Simulation summary

DFT-r2SCAN gives the Ir-Pd-Ga compound Ir₂PdGa (P4/mmm) (lattice parameters set to Ir₂NiGa values) an electronic density of states near the Fermi level (within about 0.2 eV) of 0.617 states/eV per atom and an average Fermi velocity of 4.303 10⁵ m/s.
DFT (LDA) predicts that AuCd-type NbPt has an electronic density of states near the Fermi level (within about 0.2 eV) of 0.818 states/eV per atom and an average Fermi velocity of 4.331 10⁵ m/s.
DFT (LDA) gives Ag2CoSnS4 (I-42m) (remark: not the ground state) an electronic density of states near the Fermi level (within about 0.2 eV) of 0.524 states/eV per atom, a spin polarization near EF of -85.60 % and a maximum atom-resolved spin moment of 2.139 μ_B.
HSE12s predicts that CoNiB₂ (cobalt nickel boride) (Amm2) (at 8 GPa) has an electronic density of states near the Fermi level (within about 0.2 eV) of 0.295 states/eV per atom and an average Fermi velocity of 5.630 10⁵ m/s.
DFT-PBEsol predicts that the Mg-Hf-Pd compound MgHfPd₂ (Fm3̄m) has an electronic density of states near the Fermi level (within about 0.2 eV) of 0.579 states/eV per atom, an average Fermi velocity of 5.966 10⁵ m/s, a Hill shear modulus of 44.31 GPa, a VRH Young's modulus of 120.5 GPa, a C11 of 180.5 GPa and a C12 of 125.0 GPa.
OFR2 predicts that ordered Mg₀.₂₅Cd₀.₇₅Te (C2/m) has an electronic density of states near the Fermi level (within about 0.2 eV) of 0.315 states/eV per atom.
DFT-r2SCAN gives Rh3Al5 (Cmm2) an electronic density of states near the Fermi level (within about 0.2 eV) of 0.388 states/eV per atom.
r²SCAN-L gives TaW₃CN₃ (Pmm2) (lattice parameters set to VW₃CN₃ values) an electronic density of states near the Fermi level (within about 0.2 eV) of 0.367 states/eV per atom.
rev-vdW-DF2 predicts that ordered Ba₀.₅Ca₀.₅ (Pmmn) (lattice parameters set to BaSr values) has an electronic density of states near the Fermi level (within about 0.2 eV) of 1.456 states/eV per atom and an average Fermi velocity of 2.156 10⁵ m/s.
PBEsol+SOC gives ordered Hf₀.₅Zr₀.₅N (P6₃/mmc) an electronic density of states near the Fermi level (within about 0.2 eV) of 0.112 states/eV per atom.
DFT-r2SCAN gives ZrIr2Pd (P4/mmm) (on the lattice of ZrIr2Ni) an electronic density of states near the Fermi level (within about 0.2 eV) of 0.550 states/eV per atom, an average Fermi velocity of 5.595 10⁵ m/s, a direction-averaged Drude plasma frequency of 5.941 eV, an in-plane Drude plasma frequency of 6.197 eV, a Drude plasma frequency for light polarized along c of 5.393 eV and a bulk resistivity × MFP, directional mean of 9.047 10⁻¹⁶ Ω m².
rSCAN gives the Y-Zr-In compound YZrIn₄ (F4̄3m) an electronic density of states near the Fermi level (within about 0.2 eV) of 0.492 states/eV per atom.
BLYP gives PtBiTe (Pmn21) (on the lattice of PtSbTe) an electronic density of states near the Fermi level (within about 0.2 eV) of 0.533 states/eV per atom.
optB88-vdW gives 3R-niobium diselenide an electronic density of states near the Fermi level (within about 0.2 eV) of 1.001 states/eV per atom and an average Fermi velocity of 2.175 10⁵ m/s.
HSEsol predicts that Hf₂CSe (R3̄m) has an electronic density of states near the Fermi level (within about 0.2 eV) of 0.269 states/eV per atom and an average Fermi velocity of 3.679 10⁵ m/s.
r²SCAN+SOC predicts that the Au-Sn-Bi compound Au₃SnBi₂ (I4/mmm) has an electronic density of states near the Fermi level (within about 0.2 eV) of 0.453 states/eV per atom.
DFT-HSE06 gives the Sr-Mg-Ag compound Sr₂MgAg (P4mm) an electronic density of states near the Fermi level (within about 0.2 eV) of 0.318 states/eV per atom, an average Fermi velocity of 6.086 10⁵ m/s, a Hill shear modulus of 13.00 GPa, a VRH Young's modulus of 32.62 GPa, a C11 of 39.11 GPa and a C12 of 11.93 GPa.
DFT-HSE06 gives the Pt-Cu compound Pt₅Cu (P4/mmm) (lattice parameters set to Au₅Cu values) an electronic density of states near the Fermi level (within about 0.2 eV) of 1.078 states/eV per atom.
PBEsol+SOC gives the Mn-Ni compound MnNi₇ (Fm3̄m) an electronic density of states near the Fermi level (within about 0.2 eV) of 1.272 states/eV per atom, a maximum atom-resolved spin moment of 3.216 μ_B and a maximum absolute local orbital moment of 0.062 μ_B.
DFT-HSE06 predicts that Ta3Ru (P4/mmm) has an electronic density of states near the Fermi level (within about 0.2 eV) of 0.297 states/eV per atom and an average Fermi velocity of 7.292 10⁵ m/s.
DFT-HSE06 predicts that the W-Co-Al compound W₂Co₃Al (Cmmm) (under biaxial strain of -3.6% in the (001) plane) has an electronic density of states near the Fermi level (within about 0.2 eV) of 0.364 states/eV per atom, a total energy per atom referenced to zero strain of 52.64 meV per atom and an average in-plane stress (σxx + σyy)/2 (tensile > 0) of -19.49 GPa.
optB88-vdW gives Li₂AuGe (lithium gold germanide) (F4̄3m) an electronic density of states near the Fermi level (within about 0.2 eV) of 0.272 states/eV per atom and an average Fermi velocity of 9.297 10⁵ m/s.
PBEsol+D3(BJ) gives Cu4Sb (I4/m) an electronic density of states near the Fermi level (within about 0.2 eV) of 0.292 states/eV per atom.
DFT-r2SCAN gives SrCaMgGa (F-43m) an electronic density of states near the Fermi level (within about 0.2 eV) of 0.519 states/eV per atom, an average Fermi velocity of 6.029 10⁵ m/s, a direction-averaged Drude plasma frequency of 4.409 eV and a bulk resistivity × MFP, directional mean of 16.37 10⁻¹⁶ Ω m².